| Compound | Symmetry | Case | Theory | Remark | ΔEB(Ba 3d) relative to Ba_Hf (q = -2) [eV] |
|---|---|---|---|---|---|
| monoclinic hafnia | P21/c, no. 14 | defect pair of Ba on the Hf site and the O vacancy, charge 0, on the O site with 3 Hf at 2.04 to 2.14 Å, atom: Ba with 8 O at 2.38 to 3.24 Å, part of the defect | HSE06 ΔSCF on r2SCAN geometries | such values missed their lab check, which had only other elements | 1.91 |